DFT results

formula; space group; system; theory; result
hexagonal V₂WMoO₈; P6̄m2; -; PBE; "average DOS within approximately ±0.4 eV of the Fermi level 0.234 states/eV per atom; degree of spin polarisation around E_F -37.02 %; largest atomic spin magnetic moment 0.778 μ_B"
orthorhombic monostrontium ruthenate; -; +2.4% isotropic strain within the (100) plane; TPSS; average DOS within approximately ±0.4 eV of the Fermi level 0.855 states/eV per atom
orthorhombic FeIn₂; Fmmm; -; rSCAN; "average DOS within approximately ±0.4 eV of the Fermi level 0.495 states/eV per atom; largest atomic spin magnetic moment 2.624 μ_B"
AgCu5Al6; Pmmm; -; PBEsol; average DOS within approximately ±0.4 eV of the Fermi level 0.269 states/eV per atom
RuCo3Si8; R-3m; -; r2SCAN; average DOS within approximately ±0.4 eV of the Fermi level 0.319 states/eV per atom
orthorhombic Sn₉Si₇; Cmm2; -; LDA; average DOS within approximately ±0.4 eV of the Fermi level 0.088 states/eV per atom
orthorhombic CrVSe₄; Imma; at p = 2 GPa; r2SCAN; "average DOS within approximately ±0.4 eV of the Fermi level 0.522 states/eV per atom; degree of spin polarisation around E_F 64.37 %; largest atomic spin magnetic moment 2.698 μ_B"
monoclinic Ag₃Cu₉Sn₄; Pm; uniaxial strain ε = +4.5% along [001]; RPBE; "average DOS within approximately ±0.4 eV of the Fermi level 0.281 states/eV per atom; applied uniaxial stress (σ > 0 for tension) 2.256 GPa"
Ta2Nb2ZrMoN6; P-6; on the lattice of Ta2Nb2VMoN6; PBE; average DOS within approximately ±0.4 eV of the Fermi level 0.133 states/eV per atom
orthorhombic Ir₅Co₃Al₈; Amm2; -; LDA; average DOS within approximately ±0.4 eV of the Fermi level 0.298 states/eV per atom
monoclinic Fe₃Co₂Ni; P2/m; -; PBEsol; "average DOS within approximately ±0.4 eV of the Fermi level 0.890 states/eV per atom; degree of spin polarisation around E_F -63.22 %; largest atomic spin magnetic moment 2.785 μ_B"
monoclinic TiSn₃Se₈; P2/m; +2.25% equibiaxial strain in (100), other strain components zero; r2SCAN+D3(BJ); "average DOS within approximately ±0.4 eV of the Fermi level 0.236 states/eV per atom; E_strained − E_unstrained 10.23 meV/atom; mean biaxial stress (tension positive) 2.769 GPa"